Computed values

The (10-10) surface of Sc2Al in P63/mmc (4.2 Å film) was studied in DFT-LDA, where its density of states within about 0.2 eV of the Fermi level equals 1.507 states/eV per atom.
Within DFT (PBE), I substituting for S (site 3 of 4) in a sheet of Mo3S4Se2 (1 in 12) (remark: doubtful) is found to have an ionization potential of 4.0 eV.